Simulation summary

DFT (r2SCAN) run on PtZr3 (space group Pm-3n, #223), with the lattice vectors of Ti3Pt finished: e-ph coupling constant = 0.980, mean free path l_e of conduction electrons at room temperature = 2.440 nm
DFT-PBEsol run on LaRbS2 (space group P-3m1, #164) (remark: without LO-TO splitting) finished: highest-frequency Γ mode without LO–TO splitting = 240 cm⁻¹
hybrid DFT (HSE06) run on As2Mg2Y (space group P-3m1, #164) finished: calculated band gap = 0.00 eV
hybrid DFT (HSE06) run on Br3Cl3Na2Te (space group Cm, #8) finished: effective mass of electrons = 1.13 m0
HSE06+BSE run on scheelite O4SrW, -0.75% uniaxial deformation along [110] finished: E_b (lowest direct exciton) = 1.797 eV, optical gap (lowest bright exciton) = 4.606 eV, BSE refractive index at 589 nm = 1.949 [experiment: unstrained O4SrW (I41/a): refractive index 1.8618 (at 589 nm, in the basal plane)]
vdW-DF-cx run on delafossite CoO2Pt (remark: doubtful: the average over energy may be far from the value at the Fermi level itself, and can even change the other way) finished: mean density of states in a window of roughly ±0.2 eV centred on E_F = 0.209 states/eV per atom
DFT-PBEsol run on C4Ca3MgN8 (space group R-3m, #166) finished: birefringence (n_e − n_o) = 0.505
TM run on GeHfO4 (space group C2/m, #12) (remark: doubtful: it includes the strain energy of another functional's geometry) finished: formation energy from the elements = -2.59 eV atom⁻¹